DFT results

[DFT (r2SCAN)] CrB-type LaGa (space group Cmcm): mass density = 6.18 g/cc, signed distance to the hull of all other phases (positive above) = -21 meV atom⁻¹, cohesion energy = 4.08 eV atom⁻¹, electronic DOS g(EF) = 0.65 per eV per atom
[DFT (r2SCAN)] tetragonal Mn4 Na3 P4 (space group #99): mass density = 3.15 g/cc, signed distance to the hull of all other phases (positive above) = 57 meV atom⁻¹, cohesion energy = 3.33 eV atom⁻¹, electronic DOS g(EF) = 0.32 per eV per atom